Q: What does HSE06 on r2SCAN+rVV10 geometries give for the tetragonal (P42/nmc) phase of HfO2 doped with La on 6.25% of cation sites, with 1.56% of the O sites vacant for charge compensation (polar-phase (111) in-plane lattice, ε_∥ = +3%, this phase in its lowest-energy epitaxial orientation, single quasirandom Hf30La2O63 supercell) (remark: not checked against measurements; the tetragonal cell is distorted, and is tetragonal only on average)?
A: The E_HOMO − E_HOMO(polar Pca2_1 film), anion-aligned is 0.02 eV and the ΔE_C relative to the polar Pca21 film (aligned at the anions) is 0.80 eV.

Q: What does DFT (LDA) give for Sc/V co-doped tetragonal HfO2 (P42/nmc) with 3.12% Sc and 3.12% V on the cation sites (zero external stress, random alloy modelled by one Hf30ScVO64 SQS) (remark: not checked against measurements)?
A: The minimum pseudocubic lattice parameter is 5.002 angstrom, the b_pc (a_pc ≤ b_pc ≤ c_pc) is 5.004 angstrom and the longest pseudocubic lattice parameter is 5.095 angstrom.

Q: What does PBEsol on r2SCAN geometries give for iridium interstitial in amorphous Sc2O3 (charge state q = 0, arithmetic mean over cells) (remark: not checked against measurements; a learned potential made the glass)?
A: The barrier for 10 Å migration out of its deepest site is 1.99 eV.

Task: estimate the r2SCAN+rVV10 result for PH3/TiC(100), clean surface (molecular adsorption, coverage 0.82 nm⁻²) (remark: at best metastable, as a reacted form is lower in r2SCAN+rVV10).
Answer: Bader charge on the adsorbate (net, positive for electron loss) 0.01 e and ΔΦ -0.41 eV

Q: What does r2SCAN+rVV10 give for a free-standing (100) slab of polar orthorhombic (Pca21) ZrO2 with 6 cation layers (1×2 surface cell, polar axis c, bare, 1 La and 1 F replacing Zr and O respectively per 51 Å² cell, dopants one cation layer beneath the surface) (remark: not checked against measurements)?
A: The minimum La–F distance is 2.36 angstrom and the average change in host bond vectors far from the dopant sites is 0.02 angstrom.

Task: estimate the r2SCAN+rVV10 on rev-vdW-DF2 geometries result for an ordered monolayer of the amine C18H39N (R-NH2 → RNH2*, R = octadecyl) on bare tetragonal SrTiO3(001), SrO-ended (coverage 4.95 molecules nm⁻², 3 per surface cell) (remark: this kind of calculation missed its lab check; such changes were mostly too negative).
Answer: surface-dipole contribution to the work function change on coating (vacuum-level step, no band bending) -0.45 eV

Task: estimate the DFT-r2SCAN result for the Mg–O complex (MgIn–OP) in InP (charge 0, C3v symmetry, local vibrational mode: the highest of 4, shared by the defect's Mg and O) (remark: may lie within the host's longitudinal optical band).
Answer: isotopic shift in harmonic frequency when the defect's ¹⁶O is replaced by ¹⁸O -10.6 cm-1 and ²⁴Mg → ²⁶Mg isotope shift of the harmonic frequency (defect Mg atom substituted) -2.4 cm-1

Q: What does DFT-r2SCAN give for the Hf–vacancy complex (HfAl–VO) in alpha-Al2O3 (charge state +1) (remark: the vacancy's electrons may be shared out unevenly)?
A: The Bader atomic charge at a single O site (distance to defect centre: 3.3 Å) is -1.70 e.